First-principles data

fully NH-covered TiN(111), with NH on the N sites that continue the bulk lattice, surface N atom (bonded to 3 Ti, and to Hf of the adsorbate; level with the adsorbate-free surface's top heavy atom) beside the adsorbed product of the step N-H* + Hf(NMe2)4 → N-Hf(NMe2)3* + HNMe2, adsorbed at a surface density of 1.08 × 10¹⁴ per cm²; PBEsol ΔSCF on r²SCAN+rVV10 geometries (remark: its lab check passed, but had no case like this; an idealized termination; the product may have lower forms); core-level N 1s binding energy (from the Fermi level, calibrated to one measured line) 396.10 eV; core-level N 1s binding-energy shift (relative to the substrate's own line) -1.33 eV
ScAl7N8 in Cm, interstitial As, an ordered alloy; r²SCAN with HSE06 band edges (remark: a lower state may be missing; an unsure finite-size correction; the host's gap may be too narrow); transition level above valence band (+5/+3) 1.36 eV; transition level below conduction band (+5/+3) 3.98 eV; transition level above valence band (+3/+1) 2.00 eV; transition level below conduction band (+3/+1) 3.35 eV
reaction Rh(C2H4)(acac)* → Rh(acac)* + C2H4* on Rh(111), acac: acetylacetonate; rev-vdW-DF2 (remark: this method missed its lab check; the saddle has no imaginary mode on a rigid slab); activation barrier from the adsorbed reactant 0.27 eV
H-passivated GaN(0001), except at the reaction site, reaction NH2* + H* → NH* + H2(g) (elimination from an adsorbed fragment; the group's H leaves with the other site's H) at two neighbouring top atoms (Ga-NH2 and Ga-H), H-covered to 0.75 monolayer, 1.05 nm² periodic surface cell; HSE06-D3(BJ)//r²SCAN+rVV10 (remark: not checked against measurements; the surface rearranged as it relaxed); activation barrier 2.01 eV; reverse barrier (from the adsorbed products) 0.68 eV
CH3CH(CH3)NCCH2* → CH3C(CH3)NCCH2* + H* on Ni/Si-terminated NiSi(111); harmonic transition-state theory on RPBE//rev-vdW-DF2; log10 of the forward rate constant in s⁻¹ (200 °C) 3.4; log10 of the forward rate constant in s⁻¹ (300 °C) 5.1; log10 of the forward rate constant in s⁻¹ (400 °C) 6.4; log10 of the backward rate constant in s⁻¹ (300 °C, per site at unit coverages) 7.4; log10 of the reaction probability per collision from the gas (300 °C) -3.8
gaseous SiMe(SiH3), name: methyl(silyl)silicon; ωB97X-D3(BJ); zero-point energy 1.649 eV
amorphous indium-zinc oxide (2:1 In:Zn), O atom (bonded to 2 In and 2 Zn; 3.85 Å from the defect) at an O vacancy holding one H (charge -1; as H on metal; the missing O was bonded to 3 In and 1 Zn; nearest metals Zn at 1.8 Å, In at 1.8 Å, In at 2.2 Å, Zn at 2.9 Å and In at 3.2 Å); r2SCAN (remark: such values missed their lab check; a learned potential made the glass; it may ionize in a larger cell; metals trap two of the electrons, and in HSE06 such forms are almost never as stable as charge +1); quadrupole coupling C_Q of ¹⁷O 2.27 MHz; field-gradient asymmetry η 0.72
reduced-density amorphous InGaZnO4 (ρ = 5.53 g cm⁻³), In atom (neighbours O at 2.07, 2.09, 2.10, 2.14 and 2.20 Å; nearest metal In at 3.27 Å), defect-free, melt-quenched sample 8; r²SCAN ΔSCF (remark: not checked against measurements; a learned potential made the glass); core-level In 3d binding-energy shift (relative to its element's mean in the defect-free film) -0.02 eV
wurtzite Al0.75Sc0.25N with B on 8.33% of the cation sites, (0001) film at -3% biaxial strain, one quasi-random Al32Sc12B4N48 cell; PBEsol (remark: the same calculation in r2SCAN+rVV10 missed its lab check); optical permittivity perpendicular to c 5.35; optical permittivity along c 5.57
electron-induced heterolytic dissociation BH(CO) → BH⁻ + CO⁺ in the gas phase; B2GP-PLYP-D3(BJ)//ωB97X-D3(BJ) (remark: not checked against measurements); thermochemical threshold energy at 0 K 15.88 eV
(-111) surface of β-ZrF4, ligand transfer F* + SiCl4 → Cl* + SiFCl3, which hands Cl to a top Zr atom (originally bonded to 6 F), A = 1.80 nm² per surface cell; transition-state theory on RPBE//r²SCAN+rVV10 (remark: r2SCAN+rVV10 missed its lab check on barriers); log10 of the rate of crossing the barrier in s⁻¹ (from the gas at 1 Torr, per free site, 150 °C) -17.0; log10 of the rate of crossing the barrier in s⁻¹ (from the gas at 1 Torr, per free site, 250 °C) -13.6; log10 of the rate of crossing the barrier in s⁻¹ (from the gas at 1 Torr, per free site, 350 °C) -11.3
gas-phase reaction Al(CH3CH(CH3)O)(CH3)2 + SiH(NH2)3 → AlH(CH3)2 + Si(NH2)3(OCH(CH3)2), second reactant: a molecular model of a hydride on nitride; surface modeled: silicon nitride; PBE0-D3(BJ)//ωB97X-D3(BJ) (remark: not checked against measurements); reaction enthalpy at 298 K 21.9 kJ/mol
the reaction SiClCH3* → CH3* + SiCl* on Si-terminated tetragonal MoSi2(112); harmonic transition-state theory on RPBE//rev-vdW-DF2 (remark: the surface itself rearranges); log10 of the backward rate constant in s⁻¹ (300 °C, per site at unit coverages) -1.0
(101)-oriented SiO2 in the alpha-cristobalite phase with 4.9 surface F atoms per nm², etch step (*O)SiF3 + HCl(g) → *OH + SiClF3(g) (HCl breaking the last Si-O back bond; once the site has reacted with 2 HF), 1.63 nm² slab model; HSE06-D3(BJ)//r²SCAN+rVV10 with a CCSD(T) cluster correction (remark: not checked against measurements); adsorption energy before reaction (negative if bound) -0.23 eV; reaction energy (from the separated reactants to the separated products) 0.56 eV; reaction energy (from the separated reactants to the adsorbed products, before desorption) 0.16 eV; desorption energy of the gaseous product 0.40 eV
body-centered cubic tungsten, H interstitial migration, path: the lowest for long-range travel; PBEsol; migration barrier 0.21 eV
restructured bare (010) surface of β-Ga2O3 following adsorption of 14.6 hydrogen atoms per square nanometer, reaction H(g) → H(surface), A = 1.37 nm² per surface cell; r²SCAN+rVV10 (remark: not checked against measurements; a rebuilt layer, which a real surface needn't reach); mean reaction energy (from zero up to this coverage) -2.76 eV
polar dissociation of an isolated TaCl3(OH) molecule to TaCl3⁺ and OH⁻ by electron impact; ωB97M-V//ωB97X-D3(BJ) (remark: not checked against measurements); thermochemical threshold energy at 0 K 10.80 eV
the gas-phase dissociative ionization e⁻ + MoH2F3 → MoH2F2 + F⁺ + 2 e⁻; PBE0-D3(BJ)//ωB97X-D3(BJ) (remark: not checked against measurements; a ground state's spin is unsure); thermochemical threshold energy at 0 K 21.71 eV
gas-phase reaction Pt(CH2CHCH2)2 → PtH(CH2CHCH2) + CH2CCH2; r²SCAN+rVV10//PBE0-D3(BJ) (remark: not checked against measurements); reaction enthalpy at 298 K 271.9 kJ/mol
β-Si3N4(0001) with 6.0 NH2 and 6.0 NH per nm², band of the antisymmetric Mo-Cl stretch of Cl bonded to Mo (mixed with the skeletal bend at Mo bonded to three Cl and two N; skeletal bend at Si bonded to four N; one mode per cell) at the reacting site after the step N-MoCl4* + NH3 → N-MoCl3(NH2)* + HCl (earlier: MoCl5 binds at N-H and loses Cl as HCl; one surface proton had also moved), 1.5 nm² cell; rev-vdW-DF2 (remark: such values missed their lab check in r2SCAN+rVV10; the product may have lower forms; less sure, as it couples to atoms that were held); harmonic wavenumber 318 cm-1
hydroxylated monoclinic ZrO2(-111), with 4.5 bridging OH per nm², surface Zr atom (bonded to 6 O, and to O of the adsorbate; 1.8 Å below the adsorbate-free surface's top heavy atom) beside reacted H2O2 (split into HO2 (on Zr) and H (on O)), coverage 0.75 per nm²; HSE06 ΔSCF on r²SCAN+rVV10 geometries (remark: its lab check passed, but had no case like this; other products may be lower; less sure for a transition metal in a compound); core-level Zr 3d5/2 binding-energy shift (relative to the substrate's own line) 0.01 eV
F-substituted Ir(100) (one host atom replaced in the top layer), relaxed F position: off-site; RPBE on rescaled rev-vdW-DF2 geometries (remark: the same calculation in rev-vdW-DF2 missed its lab check on pure metals; the real surface reconstructs, unlike this one); substitution energy (F taken from gaseous HF minus ½ H2, Ir returned to solid Ir) 0.72 eV; segregation energy (from the like site 3.8 Å deep, negative if this site is favored) -3.94 eV
SiGe (F-43m) with Bi on 6.25% of the Si sites (1.5×10²¹ cm⁻³), ordered alloy, periodic array of neutral dopants, at the undoped r2SCAN lattice; r2SCAN (remark: the same calculation in HSE06 missed its lab check); change from spin-orbit coupling in the optical effective mass (undoped host with as many electrons in rigid bands) 0.0 %
the aqueous cleavage of the Si-O bond of Si(OSiH3)2(OH)-OSiH3 (a cluster model of SiO2) by water (helped by NH3), 3 further explicit waters, etchant at 1 mol/L, associative path; ωB97M-V/SMD//B3LYP-D4 (remark: this method missed its lab check); Gibbs energy of the reactant complex relative to the separated reactants (25 °C) 16.3 kJ/mol; Gibbs energy of the first transition state relative to the separated reactants (Si-O forms and H transfer, 25 °C) 57.0 kJ/mol; Gibbs energy of the intermediate relative to the separated reactants (adduct, 25 °C) 34.7 kJ/mol; Gibbs energy of the second transition state relative to the separated reactants (Si-O breaks, 25 °C) 58.6 kJ/mol; Gibbs energy of the product complex relative to the separated reactants (25 °C) 23.6 kJ/mol